1. Ir$_8$Rh (100) surface (I4/mmm, no. 139), film 8.1 angstroms in thickness: HSE06 computed band gap 0.00 eV